{"formula": "Ga₂AuSc₈", "sg": "No. 12", "xc": "r²SCAN", "EFG Vzz (Au) [×10²¹ V/m²]": -5.02, "asymmetry parameter η of the Au EFG tensor": 0.39, "Au quadrupolar coupling magnitude [MHz]": 66.3, "highest Au NQR frequency [MHz]": 34.0}
{"formula": "Zn₃AuRh₂", "sg": "No. 123", "xc": "r²SCAN", "EFG Vzz (Au) [×10²¹ V/m²]": -19.2, "asymmetry parameter η of the Au EFG tensor": 0.00, "Au quadrupolar coupling magnitude [MHz]": 253, "highest Au NQR frequency [MHz]": 127}
{"formula": "VAuK₂Se₄", "sg": "No. 70", "xc": "r2SCAN+rVV10", "EFG Vzz (Au) [×10²¹ V/m²]": -12.0, "asymmetry parameter η of the Au EFG tensor": 0.14}
{"formula": "Pt₈LaCaB₂", "sg": "No. 191", "xc": "r²SCAN", "EFG Vzz (B) [×10²¹ V/m²]": -0.31, "B quadrupolar coupling magnitude [MHz]": 0.309, "highest B NQR frequency [MHz]": 0.154}
{"formula": "AlAuZr", "sg": "No. 186", "xc": "r²SCAN", "EFG Vzz (Au) [×10²¹ V/m²]": 7.44, "asymmetry parameter η of the Au EFG tensor": 0.00}
{"formula": "HgTl₂LiBr₅", "sg": "No. 36", "xc": "r2SCAN+rVV10", "EFG Vzz (Hg) [×10²¹ V/m²]": -12.5, "asymmetry parameter η of the Hg EFG tensor": 0.57}
{"formula": "SnIrNi₁₄", "sg": "No. 38", "xc": "r²SCAN", "EFG Vzz (Ir) [×10²¹ V/m²]": 5.73, "asymmetry parameter η of the Ir EFG tensor": 0.91, "Ir quadrupolar coupling magnitude [MHz]": 113, "highest Ir NQR frequency [MHz]": 63.9}
{"formula": "IrLuSr₃O₆", "sg": "No. 167", "xc": "r²SCAN", "EFG Vzz (Ir) [×10²¹ V/m²]": 4.31, "asymmetry parameter η of the Ir EFG tensor": 0.00, "Ir quadrupolar coupling magnitude [MHz]": 85.0, "highest Ir NQR frequency [MHz]": 42.5}